Calculated properties

HSE06 gives GaSc2N3 (space group Cmcm) (Cmcm atomic arrangement with 22% mixed pairs) (remark: doubtful: it includes the strain energy of another functional's geometry) an energy relative to the ordered Amm2 structure of -24.65 meV/atom.
PET-MAD-S 1.6 (machine-learned potential) predicts that PbHg3Te4 (space group Cm) (remark: doubtful: a label or description may not fit the structure that was computed) has an energy relative to the ordered Amm2 structure of -0.164 meV/atom.
LDA predicts that Nb3VAu2 (space group P1) (remark: doubtful: it includes the strain energy of another functional's geometry) has an energy relative to the ordered Amm2 structure of 8.871 meV/atom.
PET-MAD-S 1.6 (machine-learned potential) gives ScAl3N4 (space group Amm2) (C2 order) an energy relative to the ordered Amm2 structure of 0.188 meV/atom.
MS2 gives GaAl3P2As2 (space group C2) (remark: doubtful: it includes the strain energy of another functional's geometry) an energy relative to the ordered Amm2 structure of -0.132 meV/atom.
r2SCANh gives NaLi2Ba3SbBi2 (space group Ima2) (remark: doubtful: it includes the strain energy of another functional's geometry) an energy relative to the ordered Amm2 structure of 3.004 meV/atom.
r2SCAN+rVV10 gives Zr2Ti2Fe2As3 (space group P1) (remark: doubtful: it includes the strain energy of another functional's geometry) an energy relative to the ordered Amm2 structure of 23.08 meV/atom.
r2SCAN gives InGa2BP4 (space group P1) an energy relative to the ordered Amm2 structure of -11.40 meV/atom.
revTPSS gives In3GaP2As2 (space group C2) (remark: doubtful: it includes the strain energy of another functional's geometry) an energy relative to the ordered Amm2 structure of -1.023 meV/atom.
HSE06 predicts that Cd3HgSeS3 (space group Imm2) has an energy relative to the ordered Amm2 structure of 4.505 meV/atom.
MACE-MPA-0 (machine-learned potential) gives Co2RuNiCu3 (space group Fmm2) (I4mm atomic arrangement with 0% mixed pairs) an energy relative to the ordered Amm2 structure of -15.42 meV/atom.
GFN1-xTB (tight binding) predicts that GaAl3SbPAs2 (space group Imm2) (Imm2 atomic arrangement with 50% mixed pairs) has an energy relative to the ordered Amm2 structure of -2.306 meV/atom.
PET-MAD-S 1.6 (machine-learned potential) predicts that SrLaAgZn (space group Pm) (Pm atomic arrangement with 50% mixed pairs) has an energy relative to the ordered Amm2 structure of -10.12 meV/atom.
PBEsol+D3(BJ) gives GaAlB2As4 (space group P1) (remark: doubtful: it includes the strain energy of another functional's geometry) an energy relative to the ordered Amm2 structure of 23.52 meV/atom.
N12 gives Ti3Ir2NiIn2Si (space group Ama2) (remark: doubtful: it includes the strain energy of another functional's geometry) an energy relative to the ordered Amm2 structure of 34.26 meV/atom.
RPA@r2SCAN gives B2PN (space group Cmm2) (Pmm2 atomic arrangement with 67% mixed pairs) an energy relative to the ordered Amm2 structure of 4.617 meV/atom.
vdW-DF2 gives RbScGaF7 (space group Immm) (remark: doubtful: it includes the strain energy of another functional's geometry) an energy relative to the ordered Amm2 structure of -7.933 meV/atom.
WC predicts that Mg2Cd2S3Se (space group Cmm2) (remark: doubtful: it includes the strain energy of another functional's geometry) has an energy relative to the ordered Amm2 structure of -0.752 meV/atom.
TM predicts that Cd2Hg2SeTe3 (space group P1) (remark: doubtful: it includes the strain energy of another functional's geometry) has an energy relative to the ordered Amm2 structure of 3.199 meV/atom.
r2SCAN gives Rb2K2Zn2SiGe (space group Cm) (Cm atomic arrangement with 50% mixed pairs) an energy relative to the ordered Amm2 structure of 0.015 meV/atom.
HSE06 predicts that La3Rh2ZnGa2 (space group Ima2) (remark: doubtful: it includes the strain energy of another functional's geometry) has an energy relative to the ordered Amm2 structure of -0.916 meV/atom.
GAM predicts that VMoB2 (space group Cm) (remark: doubtful: it includes the strain energy of another functional's geometry) has an energy relative to the ordered Amm2 structure of 16.50 meV/atom.
HSEsol gives Ba2Mg6Si2Ge (space group Ima2) (remark: doubtful: it includes the strain energy of another functional's geometry) an energy relative to the ordered Amm2 structure of 0.037 meV/atom.
PBEsol gives Y2FeCoGe4 (space group C2) (C2 order) (remark: doubtful: the cells may differ in a second way, such as a distortion that only some of them made, so their differences needn't come from the stated change) an energy relative to the ordered Amm2 structure of -2.282 meV/atom.